Calculated properties

At the r²SCAN+rVV10 level, a substrate-free HfO₂ film 5 cation layers thick, cut parallel to the (111) plane of the monoclinic P21/c crystal (O → 2 Cl substitution, 1 per 49 Å² on each side) (remark: not checked against measurements) shows an average bond length d_avg of surface O coordinated to 3 metal atoms of 2.14 angstrom, a ⟨q_Bader⟩ of surface O_3c of -1.33 e, an average bond length d_avg of surface O coordinated to 4 metal atoms of 2.18 angstrom and a ⟨q_Bader⟩ of surface O_4c of -1.34 e.